Calculated properties

nickel trialuminide in Pmmm, orthorhombic
functional: GGA-PBEsol
remark: doubtful
average vF: 7.398 10⁵ m/s

BaSrF2 in R-3m, rhombohedral, +1.5% isotropic strain within the (0001) plane
functional: r2SCAN meta-GGA
remark: doubtful
average vF: 2.740 10⁵ m/s

InSnSb2 in R-3m, rhombohedral
functional: OFR2
average vF: 9.569 10⁵ m/s

SrPtBi2 in Cmmm, orthorhombic
functional: GGA-PBEsol
remark: doubtful
average vF: 4.906 10⁵ m/s